DFT results

1. reaction TaCp(CO)3* → TaCp(CO)2* + CO* on Si-terminated TaSi2(10-12): rev-vdW-DF2 (remark: the barrier may be far too high, as the path may not begin at the reactant's lowest pose; an earlier saddle may be higher) Ta–O distance in the transition state, breaking bond 2.78 Å, magnitude of the TS imaginary frequency with the slab atoms held fixed 99 1/cm, total net Bader charge of the adsorbed species in the TS geometry -0.17 e, change in forward activation energy on including zero-point energy -0.01 eV
2. reaction TaCp(CO)* → Ta(Cp)* + CO* on Al-terminated Al3Ta(110): rev-vdW-DF2 (remark: a much lower path may exist; an earlier saddle may be higher) Ta–O distance in the transition state, breaking bond 2.76 Å, magnitude of the TS imaginary frequency with the slab atoms held fixed 102 1/cm, total net Bader charge of the adsorbed species in the TS geometry -1.66 e, change in forward activation energy on including zero-point energy -0.03 eV
3. surface reaction Ta(CH3O)2(ads) + H(ads) → Ta(CH3O)(ads) + CH3OH(ads) on N-terminated ε-TaN(10-11): rev-vdW-DF2 (remark: the saddle is only one stage's, and another may be higher; DFT didn't follow the whole path) Ta–O distance in the transition state, breaking bond 3.58 Å, oxygen-hydrogen distance in the activated complex (bond being formed) 0.99 Å, magnitude of the TS imaginary frequency with the slab atoms held fixed 48 1/cm, total net Bader charge of the adsorbed species in the TS geometry 0.80 e, change in forward activation energy on including zero-point energy 0.05 eV